Relaxed structures from a DFT study of O on As's site at the Al core of the 90° Shockley partial in AlAs (F-43m)

They can include metastable forms and reference structures, such as a clean host or a free molecule. Learned potentials proposed many of the starting structures, and made any amorphous part.

The defect in the dipole's cell (Al288As287O, charge +1), relaxed in r2SCAN:
576
Lattice="19.6482 -19.728 0.0167 22.0094 19.728 -0.0284 0 0 16.0645" pbc="T T T"
Al 22.735 -16.026 0.014
As 22.633 -13.564 0.008
As 15.673 -13.53 0.014
Al 18.006 -12.722 0.012
As 17.974 -10.256 0.009
As 10.982 -10.238 0.025
Al 20.303 -9.449 0.008
Al 13.285 -9.32 0.049
As 20.341 -6.983 0.007
As 27.229 -7.017 0.002
Al 8.537 -6.164 0.008
Al 22.667 -6.164 0.002
Al 29.537 -6.226 0.023
Al 15.694 -6.141 0.033
As 29.606 -3.756 0.019
As 36.273 -3.794 -0.008
As 8.455 -3.722 0.042
As 22.807 -3.699 -0.003
Al 3.792 -2.865 0.002
Al 1.09 0.422 0.012
As 35.474 2.845 0.011
As 21.216 2.887 -0.008
Al 23.544 3.719 -0.008
Al 37.796 3.729 -0.012
As 30.657 6.129 0.04
As 16.758 6.213 0.004
As 23.637 6.175 -0.001
Al 19.054 7.013 -0.002
Al 25.965 6.985 0.004
Al 32.992 6.993 0.006
As 12.152 9.412 -0.01
As 25.984 9.445 -0.001
As 19.062 9.461 0.005
Al 14.452 10.212 0.028
Al 21.361 10.287 -0.005
Al 28.307 10.263 0.008
As 21.31 12.746 -0.01
As 28.243 12.72 -0.013
Al 16.713 13.484 -0.003
Al 23.614 13.569 -0.015
Al 18.879 16.836 -0.024
As 13.285 -6.785 0.077
As 3.424 -0.419 0.07
Al 7.965 0.356 0.067
Al 30.644 3.644 0.1
As 14.424 12.66 0.074
Al 10.806 -3.022 0.245
Al 31.921 -3.021 0.23
Al 13.983 0.653 0.18
As 32.477 -0.61 0.743
Al 11.676 0.584 1.319
As 34.778 -0.611 1.752
Al 11.945 -5.73 1.949
O 11.508 -3.871 1.908
As 28.859 -0.476 1.943
Al 24.398 0.431 1.934
As 10.984 2.895 1.919
As 16.972 -16.828 2.014
Al 19.289 -16.007 2.019
As 19.172 -13.548 2.018
As 26.069 -13.548 1.993
Al 14.471 -12.729 2.021
Al 21.487 -12.737 2.015
As 21.451 -10.276 2.013
As 28.338 -10.299 1.998
As 14.463 -10.232 2.016
Al 23.762 -9.458 2.012
Al 30.649 -9.536 2.01
Al 9.818 -9.395 2.035
Al 16.812 -9.44 2.02
As 30.64 -7.1 2.017
As 16.862 -6.967 2.024
As 23.79 -6.998 2.01
As 9.767 -6.899 2.021
Al 19.207 -6.156 2.018
Al 26.102 -6.196 2.007
As 4.977 -3.687 2.026
As 19.361 -3.688 2.021
As 26.204 -3.731 2.001
Al 35.147 -3.045 2.018
Al 21.706 -2.852 2.004
Al 28.509 -2.938 2.018
Al 15.456 -2.59 2.026
As 22.047 -0.403 1.986
As 15.366 -0.235 2.036
Al 39.315 0.444 1.97
Al 17.669 0.502 2.029
As 4.229 2.866 2.001
As 17.81 2.936 2.006
As 24.709 2.881 1.993
Al 34.2 3.601 2.022
Al 6.502 3.729 1.967
Al 20.113 3.739 2.009
Al 27.074 3.686 2.003
Al 13.238 3.789 1.965
As 34.149 6.102 2.004
As 13.295 6.223 2.004
As 20.189 6.188 2.009
As 27.145 6.154 2.009
Al 8.718 6.985 1.959
Al 15.601 6.986 2.014
Al 22.496 7.01 2.009
As 15.607 9.429 2.032
As 22.514 9.468 2.007
As 29.505 9.456 2.021
Al 17.901 10.253 2.015
Al 24.828 10.288 2.007
As 17.858 12.708 2.016
As 24.783 12.749 2
Al 20.146 13.55 2.001
Al 27.097 13.581 2.003
As 20.029 16.01 1.987
Al 22.314 16.854 1.983
As 21.982 19.31 1.986
Al 32.929 -6.313 2.123
Al 7.286 -2.824 2.06
Al 4.623 0.419 2.054
Al 29.488 6.969 2.051
As 6.992 -0.374 2.177
As 31.771 2.79 2.155
As 32.89 -3.874 2.266
Al 31.087 0.416 2.479
As 11.856 -0.6 3.524
Al 11.166 -2.991 3.572
As 13.259 -6.76 3.906
As 38.113 -0.415 3.92
Al 27.716 0.418 3.9
Al 35.737 0.427 3.888
As 20.439 -16.846 4.026
Al 22.744 -16.026 4.028
As 22.629 -13.569 4.024
As 15.672 -13.54 4.021
Al 24.932 -12.756 4.015
Al 18.005 -12.729 4.024
As 17.976 -10.265 4.024
As 24.885 -10.302 4.017
As 10.985 -10.249 4.033
Al 20.303 -9.455 4.021
Al 27.191 -9.512 4.01
Al 13.281 -9.306 3.975
As 27.186 -7.069 4.017
As 20.345 -6.991 4.021
Al 29.499 -6.348 4.025
Al 22.667 -6.167 4.018
Al 15.673 -6.123 4.003
Al 8.621 -6.03 4.039
As 29.494 -3.926 4.01
As 36.28 -3.771 4.049
As 22.801 -3.705 4.015
As 8.684 -3.524 3.998
Al 3.769 -2.874 4.032
Al 25.121 -2.883 4.008
As 3.434 -0.422 4.022
As 25.417 -0.425 3.978
Al 1.115 0.427 4.002
Al 14.087 0.362 4.033
Al 20.962 0.436 4.033
As 14.321 2.84 3.953
As 28.224 2.843 4.034
As 21.229 2.887 4.015
As 35.453 2.871 4.01
As 7.58 2.98 4
Al 9.882 3.746 3.95
Al 16.621 3.685 4.008
Al 23.557 3.716 4.007
Al 37.792 3.721 3.988
As 16.717 6.143 4.02
As 9.864 6.196 3.96
As 23.652 6.178 4.012
Al 12.153 7.003 4.008
Al 19.021 6.973 4.017
Al 25.979 7.001 4.015
Al 32.993 6.98 4.018
As 12.146 9.44 4.017
As 19.045 9.429 4.019
As 26.011 9.471 4.012
Al 14.458 10.202 4.048
Al 21.345 10.269 4.016
Al 28.337 10.311 4.024
As 21.3 12.729 4.01
As 28.315 12.793 4.011
Al 16.714 13.498 4.033
Al 23.603 13.558 4.007
As 23.478 16.016 3.997
Al 18.875 16.856 3.986
As 15.893 -3.654 4.113
Al 18.294 -2.828 4.06
As 18.619 -0.386 4.087
As 30.653 6.121 4.082
As 14.442 12.639 4.091
Al 8.055 0.574 4.239
Al 30.63 3.637 4.151
Al 31.704 -3.047 4.269
As 31.194 -0.625 4.803
Al 10.406 0.463 5.281
As 28.884 -0.622 5.781
As 12.211 -3.584 5.854
As 34.808 -0.475 5.928
Al 39.296 0.433 5.939
As 11.003 2.827 5.901
As 16.954 -16.837 6.026
Al 19.279 -16.016 6.034
As 19.162 -13.555 6.036
As 26.067 -13.543 6.036
Al 14.501 -12.678 6.018
Al 21.48 -12.745 6.034
As 21.441 -10.283 6.033
As 28.34 -10.299 6.019
As 14.463 -10.191 5.988
Al 23.752 -9.47 6.025
Al 30.645 -9.515 6.044
Al 9.816 -9.395 6.044
Al 16.812 -9.423 6.024
As 16.844 -6.957 6.011
As 23.774 -7.013 6.029
As 9.825 -6.907 6.03
Al 19.196 -6.162 6.023
Al 26.087 -6.228 6.028
Al 12.176 -6.054 6.016
As 26.164 -3.773 6.026
As 5.01 -3.701 6.017
Al 28.471 -3.044 6.007
Al 21.713 -2.862 6.034
Al 35.123 -2.943 6.038
Al 7.327 -2.808 6.026
As 22.062 -0.416 6.034
Al 24.378 0.441 6.008
As 4.219 2.872 6.025
As 17.749 2.871 6.019
As 24.693 2.889 6.023
Al 6.497 3.735 6.028
Al 13.262 3.703 5.971
Al 20.068 3.7 6.016
Al 27.043 3.707 6.021
As 13.288 6.157 5.997
As 20.171 6.159 6.022
As 27.135 6.17 6.03
As 34.195 6.179 6.025
Al 8.722 6.98 5.979
Al 15.587 6.964 6.03
Al 22.484 6.991 6.019
As 22.511 9.453 6.021
As 29.502 9.465 6.036
Al 17.899 10.236 6.029
Al 24.827 10.278 6.02
As 17.867 12.688 6.029
As 24.783 12.74 6.014
Al 20.147 13.555 6.016
Al 27.098 13.571 6.017
As 20.029 16.02 5.999
Al 22.317 16.862 6.003
As 21.999 19.322 5.978
As 30.638 -7.075 6.054
Al 32.938 -6.304 6.111
As 19.377 -3.705 6.056
Al 14.618 -2.773 6.063
As 6.763 -0.412 6.093
Al 4.482 0.412 6.06
Al 17.388 0.43 6.073
Al 34.277 3.712 6.052
Al 29.475 6.987 6.067
As 15.602 9.411 6.052
As 32.908 -3.862 6.197
As 14.991 -0.344 6.18
As 31.949 2.841 6.174
Al 32.597 0.46 6.489
As 10.244 -0.427 7.639
Al 10.829 -2.804 7.87
Al 27.955 0.419 7.917
Al 35.961 0.408 7.889
Al 9.905 3.705 7.923
As 20.433 -16.847 8.044
Al 22.737 -16.026 8.047
As 22.632 -13.564 8.043
As 15.667 -13.525 8.035
Al 18.001 -12.719 8.044
Al 24.928 -12.718 8.034
As 17.965 -10.252 8.039
As 24.898 -10.266 8.035
Al 27.212 -9.479 8.028
Al 13.312 -9.411 8.03
Al 20.295 -9.448 8.04
As 20.33 -6.984 8.04
As 27.229 -7.021 8.037
As 13.351 -6.939 8.006
Al 22.658 -6.167 8.037
Al 8.598 -6.134 8.045
Al 15.699 -6.137 8.032
As 36.273 -3.794 8.026
As 8.517 -3.68 8.038
As 15.825 -3.68 8.02
As 22.806 -3.703 8.045
Al 3.818 -2.861 8.041
Al 18.197 -2.858 8.037
Al 25.13 -2.871 8.03
As 18.587 -0.422 8.023
As 25.575 -0.423 7.956
As 38.263 -0.424 7.978
Al 1.104 0.423 8.046
Al 20.91 0.428 8.013
As 35.474 2.845 8.043
As 7.636 2.859 8.008
As 21.202 2.878 8.027
As 28.252 2.86 8.007
As 14.406 3.008 8.009
Al 23.532 3.716 8.026
Al 37.795 3.734 8.016
Al 16.689 3.759 8.031
As 9.865 6.158 7.969
As 16.753 6.198 8.038
As 23.636 6.174 8.032
Al 12.159 6.964 8.005
Al 19.048 7.004 8.033
Al 25.965 6.99 8.038
Al 32.986 6.983 8.038
As 12.151 9.406 8.02
As 19.061 9.455 8.039
As 25.993 9.453 8.033
Al 21.36 10.286 8.029
Al 28.318 10.279 8.045
As 21.314 12.746 8.025
As 28.287 12.743 8.026
Al 16.712 13.483 8.03
Al 23.619 13.572 8.023
As 23.512 16.032 8.008
Al 18.878 16.837 8.012
As 10.981 -10.257 8.054
Al 29.536 -6.227 8.056
As 29.607 -3.757 8.051
As 3.445 -0.415 8.104
Al 7.951 0.389 8.059
Al 30.641 3.638 8.133
As 30.653 6.121 8.072
Al 14.45 10.21 8.06
As 14.423 12.658 8.106
Al 31.921 -3.021 8.263
Al 13.981 0.615 8.288
As 32.477 -0.61 8.775
Al 11.654 0.575 9.384
As 34.777 -0.611 9.784
As 12.238 -3.569 9.9
As 10.976 2.899 9.948
As 16.97 -16.82 10.048
As 26.073 -13.547 10.025
Al 21.484 -12.736 10.049
As 21.444 -10.276 10.047
As 28.342 -10.313 10.027
Al 23.757 -9.461 10.046
Al 30.65 -9.539 10.04
As 30.64 -7.102 10.048
As 23.784 -7.001 10.044
Al 26.098 -6.2 10.04
Al 12.175 -6.049 9.984
As 26.207 -3.735 10.035
Al 21.669 -2.858 10.037
Al 14.682 -2.813 10.025
As 28.86 -0.479 9.976
As 22.032 -0.41 10.016
Al 24.385 0.427 9.965
Al 39.319 0.451 10.003
As 4.235 2.864 10.033
As 17.773 2.873 10.037
As 24.702 2.877 10.024
Al 6.506 3.732 10.001
Al 20.076 3.71 10.04
Al 27.068 3.683 10.035
Al 13.234 3.785 9.996
As 34.147 6.096 10.036
As 13.294 6.22 10.034
As 20.179 6.167 10.041
As 27.142 6.152 10.041
Al 8.729 6.966 9.985
Al 15.6 6.985 10.045
Al 22.487 7.003 10.041
As 22.517 9.465 10.039
Al 17.901 10.254 10.047
Al 24.833 10.293 10.039
As 17.859 12.708 10.048
As 24.802 12.758 10.032
Al 20.147 13.552 10.033
Al 27.124 13.595 10.035
As 20.035 16.013 10.019
Al 22.323 16.857 10.014
As 21.989 19.313 10.018
Al 19.29 -16.003 10.053
As 19.166 -13.544 10.051
Al 14.473 -12.74 10.055
As 14.463 -10.256 10.05
Al 9.82 -9.395 10.066
Al 16.803 -9.433 10.053
As 16.841 -6.961 10.057
As 9.831 -6.904 10.054
Al 19.184 -6.154 10.05
As 5.037 -3.669 10.058
As 19.318 -3.69 10.054
Al 35.146 -3.045 10.05
Al 28.511 -2.94 10.051
Al 7.367 -2.794 10.088
As 15.283 -0.425 10.09
Al 4.658 0.42 10.087
Al 17.554 0.417 10.063
Al 34.199 3.598 10.054
Al 29.486 6.965 10.082
As 15.607 9.428 10.064
As 29.509 9.451 10.053
Al 32.928 -6.313 10.155
As 7.048 -0.349 10.21
As 31.771 2.786 10.187
As 32.89 -3.874 10.298
Al 31.087 0.413 10.511
As 11.806 -0.408 11.722
As 38.113 -0.413 11.949
Al 27.714 0.415 11.929
Al 35.737 0.428 11.92
Al 24.935 -12.759 12.049
As 24.886 -10.305 12.049
Al 27.193 -9.519 12.037
As 27.186 -7.074 12.046
As 13.318 -6.888 12.034
Al 22.656 -6.169 12.05
As 29.496 -3.928 12.042
As 22.796 -3.708 12.035
Al 25.116 -2.885 12.034
Al 11.193 -2.763 12.034
As 25.415 -0.428 12.004
Al 1.129 0.428 12.031
As 14.329 2.866 11.993
As 21.22 2.879 12.042
As 35.453 2.873 12.043
As 7.579 2.977 12.039
Al 9.882 3.734 11.995
Al 16.626 3.693 12.034
Al 23.549 3.714 12.035
Al 37.791 3.728 12.026
As 9.867 6.186 11.997
As 23.651 6.177 12.042
Al 12.153 7.004 12.036
Al 19.024 6.976 12.046
Al 25.979 7.004 12.046
As 12.146 9.441 12.048
As 19.048 9.432 12.05
As 26.017 9.476 12.043
Al 21.348 10.272 12.046
As 21.304 12.733 12.039
As 28.351 12.807 12.038
Al 23.608 13.563 12.033
As 23.496 16.022 12.024
Al 18.876 16.858 12.015
As 20.444 -16.845 12.057
Al 22.75 -16.027 12.061
As 22.631 -13.57 12.055
As 15.665 -13.531 12.069
Al 17.999 -12.724 12.059
As 10.984 -10.265 12.068
As 17.966 -10.259 12.061
Al 20.296 -9.452 12.055
Al 13.302 -9.379 12.054
As 20.332 -6.99 12.054
Al 29.499 -6.351 12.056
Al 15.679 -6.11 12.065
Al 8.674 -6.013 12.068
As 36.28 -3.769 12.079
As 15.78 -3.642 12.088
As 8.717 -3.498 12.08
Al 3.795 -2.872 12.056
Al 18.176 -2.839 12.057
As 3.454 -0.42 12.051
As 18.595 -0.404 12.107
Al 14.099 0.4 12.054
Al 20.938 0.427 12.055
As 28.221 2.84 12.064
As 16.721 6.149 12.051
As 30.649 6.114 12.113
Al 32.988 6.972 12.051
Al 14.458 10.203 12.078
Al 28.347 10.321 12.052
As 14.442 12.64 12.122
Al 16.714 13.5 12.064
Al 30.627 3.632 12.182
Al 31.704 -3.048 12.302
Al 8.063 0.579 12.327
As 31.194 -0.626 12.836
Al 10.378 0.514 13.472
As 28.883 -0.622 13.812
As 28.34 -10.299 14.05
As 19.367 -3.702 14.03
Al 28.471 -3.045 14.038
Al 21.707 -2.861 14.046
As 34.808 -0.475 13.959
Al 24.379 0.441 14.032
Al 39.297 0.434 13.967
As 10.993 2.867 13.992
As 17.759 2.878 14.046
As 24.693 2.89 14.049
Al 13.264 3.721 14.009
Al 20.076 3.704 14.045
Al 27.043 3.708 14.05
As 13.286 6.171 14.03
Al 8.722 6.98 14.011
Al 22.487 6.993 14.049
Al 24.827 10.278 14.049
As 24.781 12.739 14.039
Al 20.148 13.557 14.045
Al 27.096 13.568 14.031
As 20.029 16.021 14.026
Al 22.317 16.862 14.026
As 21.999 19.323 14.002
As 16.954 -16.836 14.059
Al 19.279 -16.017 14.064
As 19.162 -13.555 14.066
As 26.069 -13.548 14.072
Al 14.499 -12.671 14.081
Al 21.481 -12.745 14.064
As 21.441 -10.283 14.063
As 14.459 -10.18 14.091
Al 23.753 -9.47 14.055
Al 30.645 -9.516 14.075
Al 9.818 -9.393 14.072
Al 16.811 -9.419 14.069
As 30.638 -7.075 14.086
As 16.842 -6.953 14.072
As 23.774 -7.013 14.057
As 9.829 -6.903 14.078
Al 32.938 -6.304 14.142
Al 19.194 -6.159 14.065
Al 26.087 -6.229 14.056
Al 12.179 -6.039 14.068
As 26.164 -3.773 14.052
As 5.006 -3.704 14.059
Al 35.124 -2.942 14.069
Al 7.322 -2.814 14.061
Al 14.637 -2.756 14.108
As 22.063 -0.416 14.051
Al 4.481 0.409 14.104
Al 17.409 0.437 14.095
As 4.222 2.869 14.061
Al 6.503 3.727 14.072
Al 34.277 3.713 14.085
As 20.175 6.163 14.053
As 27.136 6.17 14.06
As 34.195 6.181 14.061
Al 15.588 6.97 14.059
Al 29.476 6.988 14.096
As 15.603 9.417 14.083
As 22.511 9.454 14.051
As 29.504 9.466 14.067
Al 17.901 10.239 14.058
As 17.868 12.69 14.059
As 32.909 -3.862 14.23
As 12.227 -3.561 14.23
As 6.759 -0.422 14.159
As 15.022 -0.33 14.198
As 31.949 2.842 14.206
Al 32.596 0.46 14.522
As 10.245 -0.575 15.792
Al 27.957 0.422 15.947
Al 35.961 0.407 15.921
As 15.913 -3.681 16.02
Al 18.302 -2.843 16.043
As 18.625 -0.402 16.048
As 25.576 -0.42 15.984
As 38.263 -0.425 16.007
Al 20.945 0.438 16.038
As 28.254 2.864 16.037
As 14.424 3.042 16.04
Al 9.891 3.739 15.987
As 9.859 6.184 16.016
Al 12.159 6.972 16.042
As 23.494 16.028 16.036
As 20.431 -16.848 16.075
Al 24.928 -12.717 16.065
As 24.899 -10.265 16.066
Al 27.212 -9.475 16.058
Al 25.132 -2.868 16.055
As 7.643 2.838 16.052
Al 16.708 3.778 16.053
